{"formula": "RhF* → Rh* + F* dissociation on Si-terminated RhSi(011) (MnP type, axes b < a < c)", "xc": "rev-vdW-DF2", "rhodium-fluorine distance in the activated complex (bond being broken) [Å]": 2.80, "magnitude of the imaginary frequency at the transition state in the rigid-slab approximation [cm-1]": 44, "net Bader charge on the adsorbate in the activated complex [e]": -1.28, "change in forward activation energy on including zero-point energy [eV]": 0.00}
{"formula": "RhF(ads) → Rh(ads) + F(ads) on Si-covered Rh(111) (15.9 Si atoms/nm²)", "case": "periodic surface cell of 1.01 square nanometres", "xc": "rev-vdW-DF2", "rhodium-fluorine distance in the activated complex (bond being broken) [Å]": 2.05, "magnitude of the imaginary frequency at the transition state in the rigid-slab approximation [cm-1]": 108, "net Bader charge on the adsorbate in the activated complex [e]": -1.34, "change in forward activation energy on including zero-point energy [eV]": -0.01}
{"formula": "the reaction Rh(CH3CH(CH2)CH3)F2* → Rh(CH3CH(CH2)CH3)F* + F* on Al/Rh-terminated RhAl(110)", "xc": "rev-vdW-DF2", "remark": "further bonds break past the saddle", "rhodium-fluorine distance in the activated complex (bond being broken) [Å]": 2.50, "magnitude of the imaginary frequency at the transition state in the rigid-slab approximation [cm-1]": 104, "net Bader charge on the adsorbate in the activated complex [e]": -1.60, "change in forward activation energy on including zero-point energy [eV]": -0.04}